Simulation summary

1. a single W adatom on Pt(111) with a quarter monolayer of I: transition-state theory on PBEsol (remark: not checked against measurements; it has partly or wholly broken a bond of the surface; the added element's arrangement is assumed; the prefactor is assumed, and may be tenfold off) single-path hopping rate in the most favourable direction at 25 °C 1.8e+07 s⁻¹, single-path hopping rate in the most favourable direction at 100 °C 3e+08 s⁻¹, single-path hopping rate in the most favourable direction at 250 °C 7.7e+09 s⁻¹, single-path hopping rate in the most favourable direction at 400 °C 5e+10 s⁻¹
2. a single Hf adatom on bare NiAl(110): transition-state theory on r2SCAN+rVV10 (remark: this method missed its lab check on barriers) single-path hopping rate in the most favourable direction at 25 °C 110 s⁻¹, single-path hopping rate in the most favourable direction at 100 °C 14000 s⁻¹, single-path hopping rate in the most favourable direction at 250 °C 3.8e+06 s⁻¹, single-path hopping rate in the most favourable direction at 400 °C 8.5e+07 s⁻¹
3. single adsorbed tantalum atom on (0001)-oriented ruthenium strained 1.5% in biaxial tension: transition-state theory on RPBE with r2SCAN+rVV10's prefactor (remark: not checked against measurements) single-path hopping rate in the most favourable direction at 25 °C 8000 s⁻¹, single-path hopping rate in the most favourable direction at 100 °C 390000 s⁻¹, single-path hopping rate in the most favourable direction at 250 °C 3.3e+07 s⁻¹, single-path hopping rate in the most favourable direction at 400 °C 3.9e+08 s⁻¹
4. a single Pt adatom on Cu(111) under 3% of biaxial tension: transition-state theory on r2SCAN+rVV10 (remark: not checked against measurements; only a scale, as the barrier is under 3 kT) single-path hopping rate in the most favourable direction at 25 °C 1.5e+11 s⁻¹, single-path hopping rate in the most favourable direction at 100 °C 2.5e+11 s⁻¹, single-path hopping rate in the most favourable direction at 250 °C 4.5e+11 s⁻¹, single-path hopping rate in the most favourable direction at 400 °C 6.3e+11 s⁻¹